DFT results

At the RPBE + transition-state theory with r2SCAN vibrations level, Al₂Ca (Fd3̄m) (0.2 at.% excess Al) (remark: the same calculation in r2SCAN missed its lab check on diffusion in compounds; a lower path may exist) shows a Arrhenius activation energy at 300 °C of the net-transport (not tracer) diffusivity of Ca of 1.14 eV, a log10 of the net-transport (not tracer) diffusivity of Ca in cm²/s at 100 °C of -19.6, a log10 of the net-transport (not tracer) diffusivity of Ca in cm²/s at 300 °C of -14.2 and a log10 of the net-transport (not tracer) diffusivity of Ca in cm²/s at 400 °C of -12.7.
According to rev-vdW-DF2, Na substituting for B in free-standing single-layer h-BN (remark: such values missed their lab check) has a transition level above valence band (0/-1) of 2.42 eV, a transition level relative to the vacuum level (0/-1) of -3.55 eV, a transition level above valence band (-1/-2) of 4.77 eV and a transition level relative to the vacuum level (-1/-2) of -1.20 eV.